Simulation summary

Compound	Space group	System	Theory	Result
PtNi$_{5}$ intermetallic	P$\bar{6}$m2	using the CoNi$_{5}$ cell parameters	DFT-PBEsol	min. optical phonon freq. at Γ (imag. as negative) 56.54 cm⁻¹
cadmium gallium selenide (CdGa$_{2}$Se$_{4}$)	P$\bar{4}$2m	-	DFT-PBEsol	min. optical phonon freq. at Γ (imag. as negative) 57.42 cm⁻¹
Ba$_{2}$PbGeO$_{6}$	P2$_{1}$	-	MACE-MPA-0 (machine-learned potential)	min. optical phonon freq. at Γ (imag. as negative) 35.76 cm⁻¹
magnesium cadmium zinc sulfide MgCdZn$_{2}$S$_{4}$	R3m	uniaxial ε_[11$\bar{2}$0] = -3.6%, ε$_{⊥}$ = 0	DFT-r2SCAN	min. optical phonon freq. at Γ (imag. as negative) 37.65 cm⁻¹; mean electronic dielectric constant ε$_{∞}$ 5.022; static refractive index n(0) averaged over directions 2.241